Task: estimate the r2SCAN result for BaIn (Cmcm).
Answer: EPC constant λ 0.27, relative contribution of the three lowest phonon branches to λ 13 %, superconducting T_c 0.00 K, T_c^aniso 0.00 K, γ (with electron-phonon mass enhancement) 1.6 mJ/(K² mol of formula units) and total DOS at the Fermi level (both spins) 0.27 per eV per atom

Q: What does r2SCAN give for Sn3PdIr2Sc3 (P-62m)?
A: The EPC constant λ is 0.19, the relative contribution of the three lowest phonon branches to λ is 36 %, the superconducting T_c is 0.00 K, the T_c^aniso is 0.00 K, the γ (with electron-phonon mass enhancement) is 4.6 mJ/(K² mol of formula units) and the total DOS at the Fermi level (both spins) is 0.18 per eV per atom.

Task: estimate the r2SCAN result for MnP-type PdGe (Pnma).
Answer: EPC constant λ 0.32, relative contribution of the three lowest phonon branches to λ 28 %, superconducting T_c 0.00 K, T_c^aniso 0.00 K, γ (with electron-phonon mass enhancement) 1.6 mJ/(K² mol of formula units) and total DOS at the Fermi level (both spins) 0.26 per eV per atom

Task: estimate the PBEsol + SOC result for L12 ZnPt3.
Answer: EPC constant λ 0.60, relative contribution of the three lowest phonon branches to λ 40 %, superconducting T_c 2.0 K, T_c^aniso 2.2 K, McMillan T_c 2.2 K and Allen–Dynes T_c 2.3 K

Q: What does r2SCAN give for Ti3Ni4Zn (R-3m)?
A: The EPC constant λ is 0.87, the relative contribution of the three lowest phonon branches to λ is 46 %, the superconducting T_c is 5.0 K, the T_c^aniso is 5.4 K, the McMillan T_c is 5.4 K and the Allen–Dynes T_c is 5.7 K.

Task: estimate the PBEsol result for Pt3NiFe2 (Cmmm).
Answer: spin-resolved e-ph coupling parameter λ (minority spin) 0.63 and minority-spin transport electron-phonon coupling constant 0.59

Task: estimate the r2SCAN result for ZrSc4N5 (Immm).
Answer: EPC constant λ 0.29, relative contribution of the three lowest phonon branches to λ 9 %, superconducting T_c 0.00 K, T_c^aniso 0.36 K, γ (with electron-phonon mass enhancement) 4.2 mJ/(K² mol of formula units) and total DOS at the Fermi level (both spins) 0.14 per eV per atom

Q: What does r2SCAN give for RuLa3 (Pnma)?
A: The EPC constant λ is 1.17, the relative contribution of the three lowest phonon branches to λ is 16 %, the superconducting T_c is 5.9 K, the T_c^aniso is 6.1 K, the McMillan T_c is 5.8 K and the Allen–Dynes T_c is 6.2 K.